DFT results

monoclinic Rb3NaPu2Se6 in C2/m by r²SCAN+rVV10 shifted to the HSE06 gap → calculated absorption onset relative to the band gap 0.07 eV, lowest photon energy with direct absorption coefficient α_dir ≥ 10 μm⁻¹ 2.11 eV, direct absorption coefficient at 589 nm 9.4 per μm, ideal solar cell efficiency η (thickness L = 0.5 μm, direct absorption) 29.4 %
hexagonal LaGa2 in P6/mmm by r2SCAN → absorption cross section per unit volume of a small sphere in water from 400 to 700 nm 14 μm²/μm³, absorption cross section per unit volume of a small sphere in water from 700 to 1350 nm 4.6 μm²/μm³
monoclinic La4Bi2N2S in C2/m by r²SCAN+rVV10 → principal EFG component Vzz at the Bi site 95.8 ×10²¹ V/m², Bi quadrupolar asymmetry parameter ηQ 0.27, magnitude of the Bi quadrupole coupling constant 978 MHz, Bi NQR frequency ν_NQR (highest line) 162 MHz, principal EFG component Vzz at the N site -1.39 ×10²¹ V/m², N quadrupolar asymmetry parameter ηQ 0.44
hexagonal Sc3CoGa3Si2 in P-62m by r2SCAN → principal EFG component Vzz at the Sc site 1.05 ×10²¹ V/m², Sc quadrupolar asymmetry parameter ηQ 0.46, magnitude of the Sc quadrupole coupling constant 5.57 MHz, Sc NQR frequency ν_NQR (highest line) 1.17 MHz, principal EFG component Vzz at the Co site 4.28 ×10²¹ V/m², Co quadrupolar asymmetry parameter ηQ 0.00
NiCuSn2 in Pmma, 119Sn Mössbauer spectrum by r2SCAN → mean isomer shift δ with respect to CaSnO3 or SnO2 2.22 mm/s
Cu2F5 in P-1 by r2SCAN → separation of the two highest valence bands in the VBM spin channel 0.11 eV
C10H14N8NiO2 in C2/m by r²SCAN+rVV10 → 3d orbital population per Ni atom (occupied states) 8.2, band center ε_3d − E_VBM of occupied Ni states -1.47 eV, 2p orbital population per C atom (occupied states) 2.5, band center ε_2p − E_VBM of occupied C states -5.50 eV, 2p orbital population per O atom (occupied states) 4.7, band center ε_2p − E_VBM of occupied O states -3.95 eV
La2CuAg3Sn4 in P-4m2 by r2SCAN → D(EF) 0.38 per eV per atom
Sc3SnB in Pm-3m by r2SCAN → E_f -0.7 eV/atom
Rh4Zn3Sn in P4/mmm by r2SCAN → reflectance at a wavelength of 450 nm 51 %, reflectance at a wavelength of 550 nm 53 %, reflectance at a wavelength of 633 nm 51 %, reflectance at a wavelength of 650 nm 51 %
triclinic AgNi(SO4)2 in P-1 by r²SCAN+U shifted to the HSE06 gap → calculated absorption onset relative to the band gap 0.03 eV, lowest photon energy with direct absorption coefficient α_dir ≥ 10 μm⁻¹ 1.33 eV, direct absorption coefficient at 589 nm 27 per μm, ideal solar cell efficiency η (thickness L = 0.5 μm, direct absorption) 32.1 %
monoclinic ZrTi2Ni2Pd2As4 in Pm by r2SCAN → C46 1.1 GPa
C14H17ClO3S in P21 by r²SCAN+rVV10 → magnitude of the Cl quadrupole coupling constant 67.2 MHz, Cl NQR frequency ν_NQR (highest line) 33.6 MHz
hexagonal C3H3InO6 in P63 by r²SCAN+rVV10 → energy separation between the two highest valence bands 0.00 eV
CuPO3 in R-3 by r2SCAN → calculated dE_g^dir/d ln V 2.39 eV, bulk modulus 17.0 GPa
Sr3Ga2ZrO8 in P-3m1 by r2SCAN → conduction-band density-of-states effective mass 0.47 m0, NC (300 K) 8.1e+18 cm⁻³, energy separation to the next conduction band 0.68 eV, effective mass of holes 6.5 m0, density of states effective mass of holes 9.4 m0, VB effective density of states at 300 K 7.2e+20 cm⁻³
triclinic Li8Fe4O11 in P1 by r²SCAN+U → calculated electronic band gap 1.0 eV
trigonal RaFeRuO6 in P312 by r²SCAN+U → cell volume per atom 15 Å³ per atom
tetragonal RbNa2NiO2 in I4/mmm by HSE06 → magnitude of the largest Ni magnetic moment within atomic spheres 0.90 Bohr magnetons
orthorhombic Cs2LiBaBr5 in Cmc21 by r²SCAN+rVV10 shifted to the HSE06 gap → RI at 589 nm (along a) 1.73, refractive index along the b axis at 589 nm 1.72, real part of the refractive index for E ∥ c at 589 nm 1.71
Mn3Co2RuAs3 in Amm2 by r2SCAN → magnetization M 1.4 μB/atom
orthorhombic LaYCo2O6 in Pmc21 by r²SCAN+U → c-axis hole effective mass 5.5 m0, b-axis hole effective mass 7.7 m0, mh* (∥ a) 9.4 m0
tetragonal Nb2CrPd9 in P4/mmm by r2SCAN → E_f -0.3 eV/atom
rhombohedral Mg3Pd4Cu in R-3m by r2SCAN → unscreened Drude plasma energy 5.84 eV, lowest volume plasmon energy Ep 15.03 eV, −ε1/ε2 at 633 nm 0.64, solar-weighted absorptance of an optically thick sample 30 %, visible light transmittance of a 10 nm film 33 %, spectral width of the hyperbolic regime 0.00 eV